DFT results

We ran GGA-PBEsol on FeIr3Ga2 (P4/mmm) and found that its formation energy is -0.26 eV atom⁻¹.